Calculated properties

compound	symmetry	system	theory	remark	result
Co3IrGe4	Pm, No. 6	-	r²SCAN	-	density of states within about 0.4 eV of the Fermi energy 0.613 states/eV per atom; highest Gamma-point phonon wavenumber of the calculated cell 301.8 1/cm; energy relative to the composition-weighted average of CoGe and IrGe in their Pnma forms 2.926 meV atom⁻¹
In3GaAsSb3	Pm, No. 6	-	PBEsol	without LO-TO splitting	highest phonon wavenumber at q = 0 (without LO–TO splitting) 208 1/cm
CdHgIn2F10	P-1, No. 2	-	r²SCAN	-	calculated lowest direct band-gap energy E_dir 2.944 eV
Cr2MoRh9	P-3m1, No. 164	-	WC	doubtful: it includes the strain energy of another functional's geometry	formation energy from the elements -0.15 eV atom⁻¹
LaAgGa2	R-3m, No. 166	-	PBEsol	-	bulk resistivity × MFP, directional mean 15.40 10⁻¹⁶ Ω m²; basal-plane ρλ 13.62 10⁻¹⁶ Ω m²; out-of-plane (c-axis) ρλ product 20.86 10⁻¹⁶ Ω m²; Poisson's ratio (Hill) 0.295; aggregate compressional wave velocity VP 4.059 km/s; transverse elastic wave velocity in the polycrystal 2.188 km/s
half-Heusler TiPtSn	F-43m, No. 216	-	PBEsol+DMFT	-	long-time d-shell moment in the paramagnet (maximum over sites) 0.000 μB; maximum instantaneous local moment of a d shell 1.601 μB
Ti4Ir3RhSb4	P-43m, No. 215	-	PBEsol	doubtful	average high-frequency dielectric constant 18.11; mean long-wavelength refractive index 4.255
BeTlAlSe4	I-4, No. 82	-	HSE06	-	calculated lowest direct band-gap energy E_dir 1.640 eV
MgZn3Se2Te2	P3m1, No. 156	at 2 GPa	r²SCAN	without LO-TO splitting	highest phonon wavenumber at q = 0 (without LO–TO splitting) 322 1/cm
Ag2VAsO6	P-1, No. 2	-	PBEsol	-	formation energy from the elements -1.28 eV atom⁻¹
Ba3SeO6	R-3, No. 148	-	r2SCAN0	-	calculated band gap 5.70 eV
V4InGaC2	P-6m2, No. 187	-	WC	-	volume 12.3 Å^3/atom